Calculated properties

## atomic O adsorbed on W(110), with half a layer of O in threefold hollows (2×1), coverage 0.88 per nm²
vdW-DF2 results
remark: a bond of the surface opens
shortest bond length between an O atom of the adsorbate and an W atom of the surface: 2.09 angstrom

## HfCp(NMe2)3 adsorbed on a free monolayer of MoS2, coverage 0.72 per nm², intact
RPBE-D3//r2SCAN+rVV10 results
remark: not checked against measurements
adsorption energy (negative if bound): -0.84 eV